Calculated properties

r2SCAN+rVV10 predicts that the etch step *W + *Br → WBr(g) (the W is an adatom, and takes Br from the terrace) on W(110) with a terrace Br coverage of 0.9 nm⁻² (surface area of 1.13 nm² per cell) has a Bader charge of the reacting Br atom at the transition state of -0.56 e.
rev-vdW-DF2 predicts that the reaction cyclo[CCH2CH2CH(O)CHCH2CH2CH]* + O* → cyclo[CCH(O)CH2CH2CCHCH2CH2]* + OH* on Ru(0001) (remark: not checked against measurements) has a reaction energy (each species adsorbed separately) of 0.51 eV.
scalar-relativistic PBE0 predicts that an isolated pair of neutral Si and Mo atoms (lowest electronic state found, head-on collision, by centre-of-mass energy) (remark: not checked against measurements) has a distance of closest approach (at 1000 eV) of 0.520 Å and a distance of closest approach (at 3000 eV) of 0.3487 Å.
PBEsol ΔSCF on r2SCAN+rVV10 geometries gives a Cl atom (bonded to Al, and to Hf of the surface) of intact adsorbed AlMe2Cl on hydroxylated monoclinic HfO2(-111) surface (2.3 terminal OH/nm², 2.3 bridging OH/nm²) (at a coverage of 0.76/nm²) (remark: not checked against measurements) a core-level Cl 2p3/2 binding-energy shift (relative to Cl bonded to Al in gaseous AlMe2Cl) of -1.63 eV.
r2SCAN meta-GGA gives an O atom (neighbours Ga at 1.83 Å (which has 4 O), In at 2.03 Å (6 O), In at 2.13 Å (5 O); 3.92 Å from the defect) at interstitial H (charge -1; as H on metal; nearest metals Ga at 1.5 Å, Ga at 2.5 Å, Ga at 2.6 Å, Zn at 3.2 Å and Ga at 3.4 Å) in amorphous InGaZnO4 of low density (5.53 g/cm³) (remark: such values missed their lab check; a learned potential made the glass; usually not the lowest form at this charge; includes a lasting rearrangement of the glass) a quadrupole coupling C_Q of ¹⁷O of 4.40 MHz and a field-gradient asymmetry η of 0.49.
DFT (PBEsol) predicts that a rutile cell of 8 TiO2 formula units with 2 Ti replaced with Al and 1 O atom removed ((110) film with in-plane lattice fixed to RuO2, most favorable arrangement found, space group Cm, No. 8) (remark: not checked against measurements) has a strain energy relative to the stress-free cell of 62.0 meV per formula unit, a mean in-plane stress (positive if tensile) of 5.5 GPa, a strain imposed on the film's plane through the basal lattice constant (positive if tensile) of -1.80 % and a strain imposed on the film's plane through lattice constant c (positive if tensile) of 4.96 %.
r2SCAN + Boltzmann transport with a constant relaxation time predicts that Sr3Rh8B6 (Fmmm) (r2SCAN structure, axes a < b < c) (remark: this method missed its lab check on Hall coefficients for a constant mean free path) has an ordinary weak-field Hall coefficient at 295 K (negative if electron-like) (field along a) of 5.36 ×10⁻¹⁰ m³/C, an ordinary weak-field Hall coefficient at 295 K (negative if electron-like) (field along b) of 2.23 ×10⁻¹⁰ m³/C, an ordinary weak-field Hall coefficient at 295 K (negative if electron-like) (field along c) of 6.35 ×10⁻¹⁰ m³/C and an ordinary weak-field Hall coefficient at 295 K (negative if electron-like) (averaged over directions) of 4.64 ×10⁻¹⁰ m³/C.
r2SCAN meta-GGA gives an O atom (bonded to 1 In, 1 Ga and 1 Zn; to 1 In, 1 Ga and 2 Zn without the defect; 3.93 Å from the defect) at an O vacancy holding two H (charge 0; as two H on metals; the missing O was bonded to 4 In; nearest metals In at 1.9 Å, In at 2.4 Å, In at 2.6 Å, In at 3.5 Å and In at 3.6 Å) in amorphous In-Ga-Zn oxide (In:Ga:Zn = 2:1:1) (remark: not checked against measurements; a learned potential made the glass; includes a lasting rearrangement of the glass; with the core hole its sign may differ) an initial-state O 1s binding-energy shift (relative to its element's mean in the defect-free film) of 0.21 eV and an initial-state O 1s binding-energy shift (relative to the same atom without the defect) of -0.11 eV.
r2SCAN meta-GGA gives Cu (Fm-3m, no. 225) ((111)[-1-12] shear loading, all other σ_ij = 0) (remark: past the first instability in r2SCAN) a lowest phonon frequency (over a small supercell's wavevectors without the translations, negative if imaginary, at 14% shear strain) of 1.68 THz and a lowest phonon frequency (over a small supercell's wavevectors without the translations, negative if imaginary, at 24.5% shear strain) of -1.79 THz.
r2SCAN meta-GGA gives H segregant at the Σ3 (111)[1-10] STGB in bcc Mo (lowest-energy site, one solute atom per 0.69 nm²) a shortest H-Mo distance from the solute of 2.01 Å, a Bader charge of the H solute of -0.45 e and a Voronoi volume of the H solute of 10.7 Å³.
ωB97M-V/C-PCM//B3LYP-D4 gives NH4⁺-assisted Zr–O cleavage by aqueous HF2⁻ in the Zr(OH)3-OZr(OH)3 model of ZrO2 (via initial addition of the incoming ligand to the metal, 1 M etchant as a preformed complex, 3 added explicit waters) (remark: this method missed its lab check; rough, as its top isn't a saddle; the metal has fewer neighbors than in many solids, so may react far more easily than its film; the metal may hold too few waters; ωB97M-V's barriers on metals are below measured ones; forms with a further bridge, which can be much lower, were left out) a Gibbs energy barrier at 25 °C (largest rise from the reactants or any minimum reached first) of 71.1 kJ/mol and a log10 of the Eyring rate per bond in s⁻¹ (25 °C, 1 mol/L of preassociated etchant) of 0.3.
scalar-relativistic Hartree-Fock gives a free pair of neutral carbon and gold atoms (different orbitals for different spins, lowest state found) (remark: unlike r2SCAN's) a net number of unpaired spins (1.6 Å apart) of 3.